Computed values

At the r²SCAN level, cubic strontium ferrate(IV) shows a lowest of the three principal plasma energies of 3.73 eV, an intermediate-to-maximum principal plasma frequency ratio of 1, an α_sol (flat surface) of 58 %, a light transmittance τ_v of a layer of thickness 200 nm under daylight illumination of 0.00 %, a −ε′/ε″ (555 nm) of 0.00 and an optical reflectance for 555 nm light of 35 %.
According to r²SCAN, the rubidium barium oxide Rb₂Ba₂O [P6₃/mmc] (wavelength: 633, thickness: 10) has a lowest of the three principal plasma energies of 1.43 eV, an intermediate-to-maximum principal plasma frequency ratio of 0.61, a spectral width of the transparent region above the lowest plasmon frequency of 0.00 eV, an optical reflectance for 633 nm light of 43 %, a −ε′/ε″ (633 nm) of 0.42 and a CIE L* of 74.
At the r2SCAN+rVV10 level, the barium scandium telluride Ba₃ScTe₅ [P6₃/mcm] shows a lowest of the three principal plasma energies of 0.17 eV, an intermediate-to-maximum principal plasma frequency ratio of 0.04, an α_sol (flat surface) of 67 %, a light transmittance τ_v of a layer of thickness 10 nm under daylight illumination of 62 %, a −ε′/ε″ (633 nm) of 0.00 and an optical reflectance for 633 nm light of 24 %.
At the r²SCAN level, the nickel aluminum silicide NiAlSi [F4̄3m] shows a lowest of the three principal plasma energies of 7.38 eV, an intermediate-to-maximum principal plasma frequency ratio of 1, an α_sol (flat surface) of 34 %, a light transmittance τ_v of a layer of thickness 10 nm under daylight illumination of 67 %, a −ε′/ε″ (633 nm) of 0.68 and an optical reflectance for 633 nm light of 39 %.